When monoclinic Ca₃TiO₅ (P2₁/c, no. 14) (NM calculation) is calculated with r2SCAN meta-GGA, the calculated smallest direct gap is 3.24 eV.
We ran HSE06 hybrid DFT on orthorhombic GaO (Pnnm, no. 58) and found that its calculated smallest direct gap is 3.43 eV.
We ran r2SCAN meta-GGA on triclinic Ca₅VP₄ (P1, no. 1) and found that its calculated smallest direct gap is 0.58 eV.
When monoclinic PtSeO₅ (P2₁/c, no. 14) is calculated with r2SCAN+rVV10, the calculated smallest direct gap is 1.05 eV.
We ran r2SCAN meta-GGA on hexagonal Ba₆ScTaTc₄O₁₈ (P6₃mc, no. 186) and found that its calculated smallest direct gap is 1.39 eV.
We ran r2SCAN meta-GGA on hexagonal Be₃In₂O₄ (P6₃/mmc, no. 194) and found that its calculated smallest direct gap is 1.73 eV.
We ran HSE06 hybrid DFT on tetragonal RhTaO₄ (I4₁md, no. 109) and found that its calculated smallest direct gap is 2.76 eV.
When monoclinic GeAs₂Se₅ (P2₁/c, no. 14) is calculated with r2SCAN+rVV10, the calculated smallest direct gap is 1.96 eV.